According to HSE, TiPd3 (I4/mmm) has a density of states N(E) averaged over approximately EF ± 0.4 eV of 0.353 states/eV per atom.

At the MACE-MPA-0 (machine-learned potential) level, MgSn3S2Se2 (R3m) (remark: without LO-TO splitting) shows a highest Γ-point phonon frequency of 250 cm-1.

According to r²SCAN+D3(BJ), HfO2 (P-3m1) has a density of 8.385 g/cm³, a nearest-neighbor distance averaged over all atoms of 2.096 angstrom, an a-axis length of 3.228 angstrom, a lattice parameter c of 4.620 angstrom and a mean distance between the hafnium site and the 6 closest atoms of 2.096 angstrom. In experiments on HfO2 (phase not stated), the density is 10.108 g/cm³ (X-ray diffraction).

At the HSE level, TiSnO4 (I41/amd) (on the lattice of HfSnO4) (remark: doubtful: two programs disagree under PBEsol) shows a computed Eg of 3.85 eV.